Formula	Space group	System	Theory	Result
Ti2ClF7	#15	-	DFT (r2SCAN)	atomic volume 19.9 Å³ per atom
Hf13Ta3N16	Pm-3m	-	DFT (r2SCAN)	atomic volume 11.4 Å³ per atom
Mg4CdTe5 (magnesium cadmium telluride)	#119	-	HSE06+D3	magnetization M 0.00 Bohr magnetons per atom
Ti2VO5 (titanium vanadium oxide)	#63	(110) face	DFT (r2SCAN)	VBM depth below vacuum 3.74 eV